r2SCAN run on a-InGaZnO4, Ga atom (bonded to 4 O; 3.61 Å from the defect) at interstitial H (charge -1; as a hydroxyl; nearest metals Ga at 2.5 Å, In at 2.7 Å, In at 2.9 Å, In at 2.9 Å and Zn at 3.0 Å) (remark: not checked against measurements; a learned potential made the glass; it may ionize in a larger cell; metals trap two of the electrons, and in HSE06 such forms are almost never as stable as charge +1; includes a lasting rearrangement of the glass; without the cell's charged background, about 0.2 eV higher per unit of positive charge; with the core hole its sign may differ) finished: initial-state Ga 1s core-level binding energy shift relative to the Ga average in the defect-free film = -0.06 eV, initial-state contribution to the Ga 1s binding energy shift, referenced to the same atom with no defect present = -0.13 eV
rev-vdW-DF2 run on bare Co(0001) substrate, ordered monolayer of the phosphonic acid C4H11O3P (R-PO(OH)2 → RPO3H* + ½ H2, R = butyl), 3.17 molecules per nm², 1 per cell (remark: not checked against measurements) finished: average reaction energy per adsorbate (uncoated surface and gas as reference, negative = favourable) = -1.92 eV, SAM formation energy per area vs the unfunctionalized surface and gas-phase precursor (favorable when negative) = -6.1 eV/nm², substrate work function before coating = 5.23 eV
r2SCAN run on Zn at the (11-22)[1-100] symmetric tilt grain boundary in hcp Ru, one solute atom per 0.95 nm² (remark: not checked against measurements; the host has moments that may be an artifact) finished: ΔE_seg,FS from substitutional bulk Ru, minimum-energy site on either fracture surface, negative if bound = -1.59 eV
B2GP-PLYP-D3(BJ)//ωB97X-D3(BJ) run on the gas-phase ion-pair formation e⁻ + CF2ICF2I → CF2ICFI⁺ + F⁻ + e⁻, parent molecule: tetrafluoro-1,2-diiodoethane (remark: not checked against measurements) finished: thermochemical threshold at 0 K = 9.40 eV